Calculated properties

Task: estimate the r²SCAN result for BaIn2Mg4 (space group No. 166).
Answer: ΔEf -0.28 eV atom⁻¹